Computed values

Formula; Space group; Case; Method; HSE06 depth of the Br donor level below the CBM [eV]; Defect acceptor ionization energy E_A − E_V calculated with HSE06 [eV]; min(E_T − E_V, E_C − E_T) for the deepest defect level in HSE06 [eV]
Ca4Bi2Al8Te13; I-4; Br replacing Te (Br_Te); the study of a defect in HSE06 (with r2SCAN+rVV10's lattice and size correction); 0.69; 1.39; 0.69